First-principles data

According to r2SCAN+rVV10, a C atom (bonded to 4 C) of intact adsorbed tBuCOOH on dried amorphous SiO2, with strained, exposed Si and 1.4 free OH per nm² (coverage 0.69 per nm²) (remark: one small patch, and a learned potential made the glass; the surface is metastable, as it has a lower form; at best metastable, as a reacted form is lower) has a min. C-C bond distance of 1.50 Å, a largest bond length d(C–C) of 1.55 Å and a z coordinate relative to the highest non-hydrogen atom of the slab without adsorbate of 1.7 Å. According to r2SCAN+rVV10, a C atom (in C7H7O; bonded to 3 C) of reacted benzaldehyde (turned into C7H7O (with H from the slab, on Si)) on H-terminated Si0.5Ge0.5(100)-(2×1) (one H per dimer atom) (coverage 0.82 per nm²) (remark: one random arrangement of the alloy; other products may be lower) has a min. C-C bond distance of 1.39 Å, a largest bond length d(C–C) of 1.50 Å and a z coordinate relative to the highest non-hydrogen atom of the slab without adsorbate of 3.0 Å. At the r2SCAN+rVV10 level, a C atom (in C4F5; bonded to 2 C, and to Si of the surface) of reacted hexafluorobutadiene (split into C4F5 (on Si) and F (on Si)) on silicon (100) surface (2×1) whose dimers each carry one hydrogen atom and one OH group, with all the groups on the same side of the row (coverage 0.85 per nm²) (remark: other products may be lower) shows a min. C-C bond distance of 1.33 Å, a largest bond length d(C–C) of 1.45 Å, an adsorbate–substrate bond distance d(C–Si) of 1.89 Å and a z coordinate relative to the highest non-hydrogen atom of the slab without adsorbate of 0.4 Å. According to r2SCAN+rVV10, a C atom (bonded to 2 C and N) of intact adsorbed aniline on clean RuAl(110) surface (coverage 1.00 per nm²) has a min. C-C bond distance of 1.38 Å, a largest bond length d(C–C) of 1.45 Å, a bonded C–N distance of 1.43 Å and a z coordinate relative to the highest non-hydrogen atom of the slab without adsorbate of 2.2 Å. At the r2SCAN+rVV10 level, a C atom (bonded to 2 C, and to 3 Mo of the surface; one of 2 alike) of intact adsorbed 3-hexyne on Mo(110), with half a layer of O in threefold hollows (2×1) (coverage 0.89 per nm²) (remark: a bond of the surface opens) shows a min. C-C bond distance of 1.41 Å, a largest bond length d(C–C) of 1.52 Å, a min. C-Mo bond length (to surface) of 2.17 Å, a longest C–Mo bond length to the surface of 2.36 Å and a z coordinate relative to the highest non-hydrogen atom of the slab without adsorbate of 0.5 Å. According to r2SCAN+rVV10, a C atom (in C10H9Ru; bonded to 2 C and Ru, and to Ir of the surface) of the adsorbed product of the step RuCp2 → C10H9Ru* + H* (RuCp2 dissociates at a C-H bond of a ring) on (111) surface of iridium with 25% of its fcc hollows occupied by oxygen in a 2×2 superstructure (coverage 0.98 per nm²) (remark: the product may have lower forms) has a min. C-C bond distance of 1.44 Å, a largest bond length d(C–C) of 1.45 Å, a bonded C–Ru distance of 2.27 Å, an adsorbate–substrate bond distance d(C–Ir) of 2.02 Å and a z coordinate relative to the highest non-hydrogen atom of the slab without adsorbate of 0.9 Å.